First-principles data

According to r²SCAN, a Ga atom (bonded to 4 O; 3.85 Å from the defect) at an O vacancy holding one H (charge +1; as H on metal; the missing O was bonded to 2 Ga and 1 Zn; nearest metals Ga at 1.8 Å, Zn at 1.8 Å, Ga at 2.9 Å, Zn at 3.8 Å and Ga at 3.9 Å) in InGaZnO4 (amorphous) (remark: such values missed their lab check; a learned potential made the glass) has a NQCC C_Q for Ga-71 of 11.0 MHz and an asymmetry parameter η of the electric field gradient tensor of 0.57.